Calculated properties

When B2 CaCd (Pm-3m) is calculated with PBE, the magnetic moment per atom is 0.0 Bohr magnetons per atom.

We ran r2SCAN on PdH (R3̄m, no. 166) and found that its heat of formation is -0.1 eV per atom.

We ran r2SCAN on InTlLi₂O₄ (I4̄m2, no. 119) and found that its magnetic moment per atom is 0.0 Bohr magnetons per atom.

We ran r2SCAN on Sb₁₆O₂₃ (P4̄2₁m, no. 113) and found that its V/N is 18 A^3/atom.

We ran r2SCAN on Cu₄Ru₄Ti₇ (I4/mmm, no. 139) and found that its heat of formation is -0.5 eV per atom.

When Hf₂PoO₆ (P3̄1m, no. 162) is calculated with r2SCAN, the ε_s is 85.

When TaLiO₂ (P6₃/mmc, no. 194) is calculated with HSE06, the calculated band gap is 2.7 eV.

We ran optB86b-vdW on Bi2In2Te2Se3 (R-3m) and found that its magnetic moment per atom is 0.0 Bohr magnetons per atom.